Calculated properties

Within rev-vdW-DF2, the band of the O-H stretch of hydrogen-bonded OH bonded to Si (the highest in wavenumber of 3 such; one mode per cell) at the reacting site before the step O-H* + HfCl4 → O-HfCl3* + HCl on a-SiO₂ terminated by OH at an areal density of 4.1 nm⁻² (1.5 nm² cell) (remark: one small patch, and a learned potential made the glass) is found to have an avg. bond length (stretching bonds) of 0.980 Å.